Compound, Space group, System, Functional, Remark, Result
(010)-oriented Pb3SeTe2 surface, "Pmmn, orthorhombic", 9.5 Å film, r²SCAN, -, calculated energy band gap 1.07 eV
AgAu3Sn4Sb4, "P-43m, cubic", -, HISS, -, average volume per atom 26.0 A^3/atom
CoTe, "P4/nmm, tetragonal", "nanosheet, 1 layer", HSE06, -, work function Φ 4.34 eV
Z phase (TaCrN), -, -, GGA-PBEsol, -, bulk modulus B 324 GPa
LaRhCuZn, R3m, "neutral Rh-on-La antisite, 32-atom cell, from the pure elements", TM, doubtful: it includes the strain energy of another functional's geometry, E_form 3.68 eV
TiCrIrZn, F-43m, "(110) surface, 6.4 Å film", GGA-PBEsol, -, work function Φ 4.61 eV
(100)-oriented TiPd7 surface, "I4/mmm, tetragonal", 5.8 Å film, PET-OMAD-S (machine-learned potential), -, surface formation energy 1.92 J/m^2
In3Ga3STe5, Cm, "sheet, 1 layer", rVV10, -, cleavage energy 0.34 J/m^2
MnFe4Pt2Ni3, "P4mm, tetragonal", -, r²SCAN, -, a-axis length 2.690 Å; c lattice constant 17.39 Å
Cs2Fe2I5Br, Cm, -, SevenNet-l3i5 (machine-learned potential), -, ΔEf -0.89 eV per atom
BaScTe3, C2/m, "(001) surface, 8.1 Å film", HISS+SOC, doubtful: it includes the strain energy of another functional's geometry, surface formation energy 0.41 J/m^2
V4SnC2Se, "P-6m2, hexagonal", -, GGA-PBEsol, without LO-TO splitting, maximum zone-center phonon frequency (no LO-TO splitting) 685 1/cm
Nb2AsP, C2, "W substituting for Nb (site 3 of 5), 1 in 16", GGA-PBEsol, doubtful, calculated HOMO-LUMO gap 0.000 eV
CoFeNiO4, Imma, "Zn substituting for Ni, 1 in 4", HSE06, "doubtful: the run may have ended in a false, metastable or unconverged electronic or spin state", net spin magnetic moment per cell 24 Bohr magnetons
FeCoNi4, "P3m1, trigonal", -, GGA-PBEsol, -, bulk modulus B 220 GPa
YPdBC, P4/nmm, -, GGA-PBEsol, -, ΔEf -0.58 eV per atom